Computed values

| Formula | Symmetry | Case | Method | Remark | Result |
|---|---|---|---|---|---|
| rhombohedral In2S2Te | R3m, rhombohedral | uniaxial strain ∥ [0001]: -2.25% | HSE06+D3(BJ) | - | density of states within about 0.2 eV of the Fermi level 0.161 states/eV per atom |
| Zr6AlSnC2 | Fm-3m | - | GGA-PBEsol | - | density of states within about 0.2 eV of the Fermi level 0.549 states/eV per atom; shear modulus (Hill average) 56.19 GPa; Young's modulus (Hill average) 149.3 GPa; elastic constant C11 244.9 GPa; elastic constant C12 95.94 GPa; elastic constant C44 46.47 GPa |
| Co3AuNi4 | Cm | - | optPBE-vdW | - | density of states within about 0.2 eV of the Fermi level 1.226 states/eV per atom; spin polarisation near the Fermi level -74.36 %; largest spin moment on one atom 1.713 μB |
| tetragonal CrRh6Ru | P4/mmm, tetragonal | - | GGA-PBEsol | - | density of states within about 0.2 eV of the Fermi level 1.127 states/eV per atom; spin polarisation near the Fermi level 12.42 %; shear modulus (Hill average) 180.6 GPa; Young's modulus (Hill average) 447.0 GPa; elastic constant C11 465.2 GPa; elastic constant C12 196.9 GPa |
| tetragonal Ga2Mn2Y | I4/mmm, tetragonal | - | SCAN+rVV10 | not the ground state | density of states within about 0.2 eV of the Fermi level 0.677 states/eV per atom; spin polarisation near the Fermi level -15.57 %; largest spin moment on one atom 3.761 μB |
| SnSb3 | R-3m | +1% uniaxial strain along [11-20] | r²SCAN | - | density of states within about 0.2 eV of the Fermi level 0.286 states/eV per atom; energy relative to the unstrained cell 0.591 meV/atom; uniaxial stress, positive in tension 0.619 GPa |
| hexagonal Ag3Sn | P63/mmc, hexagonal | (10-10)-plane biaxial strain: +0.8% | r²SCAN | doubtful | density of states within about 0.2 eV of the Fermi level 0.265 states/eV per atom |
| bcc antimony | - | - | LDA | - | density of states within about 0.2 eV of the Fermi level 0.599 states/eV per atom; mean Fermi velocity 14.57 10⁵ m/s |
| Cu3Ag | Pmmn | - | GGA-PBEsol | - | density of states within about 0.2 eV of the Fermi level 0.330 states/eV per atom; shear modulus (Hill average) 39.75 GPa; Young's modulus (Hill average) 109.6 GPa; Poisson's ratio (Hill average) 0.378; longitudinal speed of sound in a polycrystal 4.566 km/s; transverse speed of sound in a polycrystal 2.020 km/s |
| WMoRuNi | Pmm2 | +1.6% uniaxial strain along [010], other dimensions held | AM05 | - | density of states within about 0.2 eV of the Fermi level 0.969 states/eV per atom; mean Fermi velocity 3.463 10⁵ m/s; energy relative to the unstrained cell 5.513 meV/atom; uniaxial stress, positive in tension 7.830 GPa |
| monoclinic AsPdPt2Te | P21/m, monoclinic | - | WC | - | density of states within about 0.2 eV of the Fermi level 0.481 states/eV per atom |
| CoTaMo4 | Cmmm | - | PBEsol+SOC | - | density of states within about 0.2 eV of the Fermi level 1.022 states/eV per atom; largest spin moment on one atom 1.437 μB; largest orbital moment on one atom, in size 0.113 μB |